Simulation summary

With r2SCAN+rVV10, we obtain for Cl2CrO2Tl (Pmm2, no. 25) a mean electron effective mass of 0.51 electron masses. Calculations on SrPdNiZn (R3m) with MACE-MPA-0 (machine-learned potential) yield a shear modulus (Hill average) of 24.72 GPa, a Young's modulus (Hill average) of 64.14 GPa, an elastic constant C11 of 115.5 GPa, an elastic constant C12 of 46.64 GPa, an elastic constant C13 of 20.06 GPa and an elastic constant C33 of 83.43 GPa.